Calculated properties

r2SCAN meta-GGA run on Er2ZnSe4 in R-3m finished: incompressibility = 61 GPa
DFT-LDA run on La5Sc in Cmcm finished: incompressibility = 32 GPa
r2SCAN meta-GGA run on Sc6B8NF in P21/m finished: incompressibility = 173 GPa
r2SCAN meta-GGA run on Ba3WN4 in Pbca finished: incompressibility = 49 GPa
r2SCAN meta-GGA run on Pd2Cu in Immm finished: incompressibility = 176 GPa
r2SCAN+rVV10 run on Cs3SeS4 in C2/m finished: incompressibility = 12 GPa
DFT (PBEsol) run on Ta3RhGe2C in Fd-3m finished: incompressibility = 238 GPa
r2SCAN meta-GGA run on Be2GaPN4 in Pmn21 finished: incompressibility = 226 GPa
r2SCAN meta-GGA run on NaTi2Ta4Bi2 in I4/mmm finished: incompressibility = 79 GPa
r2SCAN+rVV10 run on InGa3O6 in Cm finished: incompressibility = 65 GPa
r2SCAN meta-GGA run on Hg2Ta2O7 pyrochlore finished: incompressibility = 177 GPa
r2SCAN meta-GGA run on Cu4Zr6N6Se5 in R-3m finished: incompressibility = 139 GPa